Computed values

Zr2TiTl (space group P4/mmm, #123); r²SCAN; net magnetic moment μ: 0.00 Bohr magnetons per atom
CsIr2As2 (space group I4/mmm, #139); r²SCAN; net magnetic moment μ: 0.00 Bohr magnetons per atom
NpNi (space group Fd-3m, #227); r2SCAN, from the elastic constants; vL (polycrystal): 4.22 km/s; shear-wave speed in the polycrystal: 2.62 km/s; ΘD (elastic): 349 K
Sr2BC2N2(CN) (space group Cm, #8); PBEsol; calculated energy gap: 1.31 eV
tetragonal perovskite calcium manganate; r²SCAN; net magnetic moment μ: 0.00 Bohr magnetons per atom
LuBS3 (space group Pna21, #33); PBE; net magnetic moment μ: 0.00 Bohr magnetons per atom
cesium dititanate (Cs2Ti2O5) (space group R32, #155); r²SCAN; calculated density: 3.44 g cm⁻³; cohesion energy: 5.64 eV atom⁻¹
Gd2HgSe4 (space group I-42d, #122); r²SCAN; calculated energy gap: 1.11 eV
BaSbO2(OH)3 (space group P-1, #2); PBE; V/N: 12.8 Å³/atom
MnI2·2H2O (space group Imm2); r2SCAN+rVV10; E_form: -0.97 eV atom⁻¹ [experiment: MnI2(H2O)2 (phase not stated): formation enthalpy -194.5 kcal/mol (298 K)]
Rb2SrWO5 (space group Cmcm, #63); r²SCAN; calculated density: 5.38 g cm⁻³; cohesion energy: 5.28 eV atom⁻¹
MgGaSe2Br (space group P63mc, #186); r²SCAN; ε∞ (r2SCAN): 5.03